Computed values

Calculations on Bi₄Sb₂Te₃ in P3̄m1 with HSE06 yield a computed direct band gap of 0.52 eV and a computed Eg^SOC of 0.00 eV.

With r²SCAN+rVV10, we obtain for a (001) slab of Sc₃Ni₂Si₃ in Cmcm (without spin polarization) a specific surface energy of 1.8 J m⁻².